Computed values

pristine Ru(0001), reaction Hf(MeCp)2Me2 → Hf(MeCp)2Me* + Me* (Hf(MeCp)2Me2 = dimethylbis(methylcyclopentadienyl)hafnium), at a gas pressure of 10 Pa, in a 1.57 nm² simulation cell; transition-state theory on r2SCAN+rVV10 (remark: this method missed its lab check on sticking probabilities; a higher saddle may lie on the way; a lower path may exist; the adsorbed molecule has a nearly broken bond; with estimated vibrations); log10 of the attempt frequency for reaction from the adsorbed state in s⁻¹ at 250 °C: 14.0; decadic logarithm of the rate coefficient in s⁻¹ for reaction out of the adsorbed state at 250 °C: 10.0
clean TiN(100), reaction MoCl5 → MoCl4* + Cl* at a full inhibitor layer of CF3C2H4SH (bound by CF3C2H4SH → C3H4SF3* + ½ H2; 5.6 per nm²), at a gas pressure of 10 Pa, in a 1.78 nm² simulation cell; transition-state theory on r2SCAN+rVV10 (remark: not checked against measurements; from a constrained structure, not a true saddle; the top may be a constrained point on the way into the layer; with estimated vibrations); log10 of the attempt frequency for reaction from the adsorbed state in s⁻¹ at 400 °C: 11.2; decadic logarithm of the rate coefficient in s⁻¹ for reaction out of the adsorbed state at 400 °C: -23.4
bare CoSi2(111), ending in a Si-Co-Si trilayer, reaction Hf(NMe2)4 → Hf(NMe2)3* + NMe2* (Hf(NMe2)4 = tetrakis(dimethylamido)hafnium) at a full inhibitor layer of butanethiol (bound by BuSH → C4H9S* + H*; 3.6 per nm²), less one molecule per cell,, 1.10 nm² cell, gas at 10 Pa; transition-state theory on r2SCAN+rVV10 (remark: not checked against measurements; an unconfirmed saddle; with estimated vibrations); log10 of the attempt frequency for reaction from the adsorbed state in s⁻¹ at 250 °C: 7.4; decadic logarithm of the rate coefficient in s⁻¹ for reaction out of the adsorbed state at 250 °C: -5.9
(2×1) oxygen-covered Mo(110) surface (½ ML in threefold sites), reaction [C6H5N]H* + Ru(EtCp)2 → [C6H5N]Ru(EtCp)* + EtCpH (Ru(EtCp)2 = bis(ethylcyclopentadienyl)ruthenium) at a full inhibitor layer of aniline (bound by aniline → C6H6N* + ½ H2; 3.9 per nm²), less one molecule per cell,, at a gas pressure of 10 Pa, in a 1.82 nm² simulation cell; transition-state theory on r2SCAN+rVV10 (remark: not checked against measurements; from a constrained structure, not a true saddle; with estimated vibrations); log10 of the attempt frequency for reaction from the adsorbed state in s⁻¹ at 250 °C: 13.5; decadic logarithm of the rate coefficient in s⁻¹ for reaction out of the adsorbed state at 250 °C: -32.2
pristine W(110), reaction MoO2Cl2 → MoO2Cl* + Cl* at a full inhibitor layer of butanethiol (bound by BuSH → C4H9S* + ½ H2; 6.1 per nm²), at a gas pressure of 10 Pa, in a 1.48 nm² simulation cell; transition-state theory on r2SCAN+rVV10 (remark: not checked against measurements; from a constrained structure, not a true saddle; the adsorbed precursor is ionized, so this holds only at about one per cell; the inhibitors move aside, over an unknown barrier; the top may be a constrained point on the way into the layer; with estimated vibrations); log10 of the attempt frequency for reaction from the adsorbed state in s⁻¹ at 400 °C: 12.2; decadic logarithm of the rate coefficient in s⁻¹ for reaction out of the adsorbed state at 400 °C: -5.6
pristine Cu(111), reaction Ru(tmm)(CO)3 → Ru(tmm)(CO)2* + CO* (Ru(tmm)(CO)3 = tricarbonyl(trimethylenemethane)ruthenium) at a full inhibitor layer of butyltrihydroxysilane (bound by Si(nBu)(OH)3 → SiC4H11O3* + ½ H2; 5.4 per nm²), less one molecule per cell,, at a gas pressure of 10 Pa, in a 1.48 nm² simulation cell; transition-state theory on r2SCAN+rVV10 (remark: not checked against measurements; a lower path may exist; a surface atom is drawn up, over an unknown barrier; from a constrained structure, not a true saddle; the inhibitors move aside, over an unknown barrier; the reference layer relaxed to a lower form; with estimated vibrations); log10 of the attempt frequency for reaction from the adsorbed state in s⁻¹ at 250 °C: 12.6; decadic logarithm of the rate coefficient in s⁻¹ for reaction out of the adsorbed state at 250 °C: -27.9
a-Si3N4 with 4.3 NH2/nm² and 4.3 NH/nm², reaction N-H* + Ru(tmm)(CO)3 → N-Ru(CO)3(tmm·H)* (Ru(tmm)(CO)3 = tricarbonyl(trimethylenemethane)ruthenium) at a full inhibitor layer of octylphosphonic acid (bound by OctPO3H2 + NH2* → PC8H18O3* + NH3; 4.3 per nm²), at a gas pressure of 10 Pa, in a 1.16 nm² simulation cell; transition-state theory on r2SCAN+rVV10 (remark: not checked against measurements; a structure isn't fully relaxed; energies may be too low, as the slab itself rearranged; from a constrained structure, not a true saddle; its edge-sharing tetrahedra may be unusually reactive; one patch of a glass that a learned potential made; other bonds change too; the slab has a lower form; with estimated vibrations); log10 of the attempt frequency for reaction from the adsorbed state in s⁻¹ at 250 °C: 13.2
disordered RuO2 layer on Ru(0001), with 3.8 OH per nm² (a model of ruthenium's native oxide), reaction O-H* + Ru(EtCp)2 → O-Ru(EtCp)* + EtCpH (Ru(EtCp)2 = bis(ethylcyclopentadienyl)ruthenium), 1.57 nm² cell, gas at 10 Pa; transition-state theory on r2SCAN+rVV10 (remark: this method missed its lab check on sticking probabilities; a lower path may exist; an upper limit; one patch of a glass that a learned potential made; with estimated vibrations); log10 of the attempt frequency for reaction from the adsorbed state in s⁻¹ at 250 °C: 11.8; decadic logarithm of the rate coefficient in s⁻¹ for reaction out of the adsorbed state at 250 °C: -2.3
OH-terminated a-WO3 (4.1 OH/nm²) as a model for tungsten native oxide, reaction O-H* + MoO2Cl2 → O-MoO2Cl* + HCl at a full inhibitor layer of butylphosphonic acid (bound by BuPO3H2 + OH* → PC4H10O3* + H2O; 1.4 per nm²), less one molecule per cell,, at a gas pressure of 10 Pa, in a 1.46 nm² simulation cell; transition-state theory on r2SCAN+rVV10 (remark: not checked against measurements; a lower path may exist; from a constrained structure, not a true saddle; one patch of a glass that a learned potential made; the constraint may raise the top; with estimated vibrations); log10 of the attempt frequency for reaction from the adsorbed state in s⁻¹ at 400 °C: 13.2; decadic logarithm of the rate coefficient in s⁻¹ for reaction out of the adsorbed state at 400 °C: 6.9
amorphous SiO2 with 4.1 F per nm², reaction MoOCl4 → MoOCl3* + Cl* (opening one of the surface's Si-O bonds), 1.45 nm² cell, gas at 10 Pa; transition-state theory on r2SCAN+rVV10 (remark: this method missed its lab check on sticking probabilities; a higher saddle may lie on the way; one patch of a glass that a learned potential made; the slab has a lower form; with estimated vibrations); log10 of the attempt frequency for reaction from the adsorbed state in s⁻¹ at 250 °C: 12.2; decadic logarithm of the rate coefficient in s⁻¹ for reaction out of the adsorbed state at 250 °C: -0.2
Cu2O(100) with 5.6 bridging OH per nm² (a model of copper's native oxide), carrying the product of O-H* + MoO2Br2 → O-MoO2Br* + HBr, reaction MoO2Br* + H2 → MoHOBr(OH)*, 1.43 nm² cell, gas at 10 Pa; transition-state theory on r2SCAN+rVV10 (remark: not checked against measurements; a lower path may exist; the path was followed in a higher electronic state; with estimated vibrations); log10 of the attempt frequency for reaction from the adsorbed state in s⁻¹ at 250 °C: 10.2; decadic logarithm of the rate coefficient in s⁻¹ for reaction out of the adsorbed state at 250 °C: -3.8
a-MoO3 with 4.1 OH/nm² (Mo native oxide model), reaction Ru(EtCp)2 → C14H17Ru* + H* (by C-H scission; Ru(EtCp)2 = bis(ethylcyclopentadienyl)ruthenium) at a full inhibitor layer of pyridine (bound by pyridine → C5H4N* + H*; 2.0 per nm²), at a gas pressure of 10 Pa, in a 1.46 nm² simulation cell; transition-state theory on r2SCAN+rVV10 (remark: not checked against measurements; a higher saddle may lie on the way; a structure isn't fully relaxed; from a constrained structure, not a true saddle; its electronic state is in doubt; one patch of a glass that a learned potential made; with estimated vibrations); log10 of the attempt frequency for reaction from the adsorbed state in s⁻¹ at 250 °C: 13.6; decadic logarithm of the rate coefficient in s⁻¹ for reaction out of the adsorbed state at 250 °C: -22.3
OH-terminated wz-CoO(0001), 5.7 bridge-bonded OH per nm², a model for cobalt's native oxide, reaction O-H* + Hf(NMe2)4 → O-Hf(NMe2)3* + HNMe2 (Hf(NMe2)4 = tetrakis(dimethylamido)hafnium) at a full inhibitor layer of 3-hexyne (bound by hexyne + H* → C6H11*; 2.8 per nm²), at a gas pressure of 10 Pa, in a 1.40 nm² simulation cell; transition-state theory on r2SCAN+rVV10 (remark: not checked against measurements; from a constrained structure, not a true saddle; with estimated vibrations); log10 of the attempt frequency for reaction from the adsorbed state in s⁻¹ at 250 °C: 9.9; decadic logarithm of the rate coefficient in s⁻¹ for reaction out of the adsorbed state at 250 °C: -29.1
clean NiAl(110), reaction MoCl5 → MoCl4* + Cl* at a full inhibitor layer of butanethiol (bound by BuSH → C4H9S* + ½ H2; 6.5 per nm²), less one molecule per cell,, at a gas pressure of 10 Pa, in a 0.92 nm² simulation cell; transition-state theory on r2SCAN+rVV10 (remark: not checked against measurements; each molecule is taken to wait as the bound ion; from a constrained structure, not a true saddle; the adsorbed precursor is ionized, so this holds only at about one per cell; the inhibitors move aside, over an unknown barrier; the reference layer relaxed to a lower form; the top may be a constrained point on the way into the layer; with estimated vibrations); log10 of the attempt frequency for reaction from the adsorbed state in s⁻¹ at 400 °C: 12.2; decadic logarithm of the rate coefficient in s⁻¹ for reaction out of the adsorbed state at 400 °C: -1.8
clean TiC(100), reaction Ru(dmbd)(CO)3 → C9H9O3Ru* + H* (by C-H scission; Ru(dmbd)(CO)3 = tricarbonyl(2,3-dimethylbutadiene)ruthenium), at a gas pressure of 10 Pa, in a 1.21 nm² simulation cell; transition-state theory on r2SCAN+rVV10 (remark: this method missed its lab check on sticking probabilities; with estimated vibrations); log10 of the attempt frequency for reaction from the adsorbed state in s⁻¹ at 250 °C: 14.2; decadic logarithm of the rate coefficient in s⁻¹ for reaction out of the adsorbed state at 250 °C: 0.8
amorphous Al2O3 surface with an OH density of 7.2 nm⁻², reaction MoCl5 → MoCl4* + Cl* at a full inhibitor layer of pinacolborane (bound by HBpin + H* → BC6H12O2* + H2; 2.7 per nm²), less one molecule per cell,, at a gas pressure of 10 Pa, in a 1.11 nm² simulation cell; transition-state theory on r2SCAN+rVV10 (remark: not checked against measurements; from a constrained structure, not a true saddle; one patch of a glass that a learned potential made; the slab has a lower form; with estimated vibrations); log10 of the attempt frequency for reaction from the adsorbed state in s⁻¹ at 400 °C: 12.8; decadic logarithm of the rate coefficient in s⁻¹ for reaction out of the adsorbed state at 400 °C: 6.7
AlN(0001), with NH2 on three in four of the top Al atoms and NH3 on the rest, carrying the product of Mo(cht)(CO)3 → Mo(cht)(CO)2* + CO, reaction Mo(cht)(CO)2* + H2 → Mo(cht)(CO)(H2)* + CO, at a gas pressure of 10 Pa, in a 1.00 nm² simulation cell; transition-state theory on r2SCAN+rVV10 (remark: not checked against measurements; the ligand could probably leave far faster unaided; the polar slab has an unscreened field; with estimated vibrations); log10 of the attempt frequency for reaction from the adsorbed state in s⁻¹ at 250 °C: 11.0; decadic logarithm of the rate coefficient in s⁻¹ for reaction out of the adsorbed state at 250 °C: -8.6
hydroxylated (0001) face of hexagonal wurtzite ZnO with OH in bridging positions at 5.6 groups per nm², reaction Hf(NMe2)4 → Hf(NMe2)3* + NMe2* (Hf(NMe2)4 = tetrakis(dimethylamido)hafnium) at a full inhibitor layer of aniline (bound by aniline + OH* → C6H6N* + H2O; 4.9 per nm²), at a gas pressure of 10 Pa, in a 1.44 nm² simulation cell; transition-state theory on r2SCAN+rVV10 (remark: not checked against measurements; from a constrained structure, not a true saddle; the polar slab has an unscreened field; with estimated vibrations); log10 of the attempt frequency for reaction from the adsorbed state in s⁻¹ at 250 °C: 7.7; decadic logarithm of the rate coefficient in s⁻¹ for reaction out of the adsorbed state at 250 °C: -67.0
amorphous HfO2 surface with an OH density of 6.7 nm⁻², reaction O-[C3H9Si]* + ZnEt2 → O-ZnEt* + [C3H9Si]Et (ZnEt2 = diethylzinc) at a full inhibitor layer of (dimethylamino)trimethylsilane (bound by SiMe3(NMe2) + H* → SiC3H9* + C2H7N; 2.5 per nm²), less one molecule per cell,, at a gas pressure of 10 Pa, in a 1.19 nm² simulation cell; transition-state theory on r2SCAN+rVV10 (remark: not checked against measurements; one patch of a glass that a learned potential made; with estimated vibrations); log10 of the attempt frequency for reaction from the adsorbed state in s⁻¹ at 250 °C: 13.2; decadic logarithm of the rate coefficient in s⁻¹ for reaction out of the adsorbed state at 250 °C: -6.9
amorphous Si2N2O with 1.7 NH2, 3.4 OH and 3.4 NH per nm², reaction O-H* + Ru(EtCp)2 → O-Ru(EtCp)* + EtCpH (Ru(EtCp)2 = bis(ethylcyclopentadienyl)ruthenium) at a full inhibitor layer of (dimethylamino)trimethylsilane (bound by SiMe3(NMe2) + H* → SiC3H9* + C2H7N; 2.5 per nm²), 1.18 nm² cell, gas at 10 Pa; transition-state theory on r2SCAN+rVV10 (remark: not checked against measurements; from a constrained structure, not a true saddle; its edge-sharing tetrahedra may be unusually reactive; one patch of a glass that a learned potential made; the slab has a lower form; with estimated vibrations); log10 of the attempt frequency for reaction from the adsorbed state in s⁻¹ at 250 °C: 12.8; decadic logarithm of the rate coefficient in s⁻¹ for reaction out of the adsorbed state at 250 °C: -33.2
Si(100)-2×1:Cl, with a single Cl on every dimer atom, reaction Cl* + MoOCl4 → MoOCl5* (bound by one of its O in the place of that Cl), at a gas pressure of 10 Pa, in a 1.18 nm² simulation cell; transition-state theory on r2SCAN+rVV10 (remark: this method missed its lab check on sticking probabilities; with estimated vibrations); log10 of the attempt frequency for reaction from the adsorbed state in s⁻¹ at 250 °C: 11.7; decadic logarithm of the rate coefficient in s⁻¹ for reaction out of the adsorbed state at 250 °C: 1.7
pristine Co(0001), reaction HfCpCl3 → HfCl3* + C5H5* (HfCpCl3 = trichloro(cyclopentadienyl)hafnium), at a gas pressure of 10 Pa, in a 0.84 nm² simulation cell; transition-state theory on r2SCAN+rVV10 (remark: this method missed its lab check on sticking probabilities; from a constrained structure, not a true saddle; with estimated vibrations); log10 of the attempt frequency for reaction from the adsorbed state in s⁻¹ at 250 °C: 12.4; decadic logarithm of the rate coefficient in s⁻¹ for reaction out of the adsorbed state at 250 °C: 2.6
pristine Pt(111), reaction Ru(EtCp)(NC4H4) → Ru(EtCp)* + NC4H4* (Ru(EtCp)(NC4H4) = (ethylcyclopentadienyl)(pyrrolyl)ruthenium), at a gas pressure of 10 Pa, in a 1.07 nm² simulation cell; transition-state theory on r2SCAN+rVV10 (remark: this method missed its lab check on sticking probabilities; a lower, reacted state exists; its electronic state is in doubt; with estimated vibrations); log10 of the attempt frequency for reaction from the adsorbed state in s⁻¹ at 250 °C: 13.2; decadic logarithm of the rate coefficient in s⁻¹ for reaction out of the adsorbed state at 250 °C: 7.6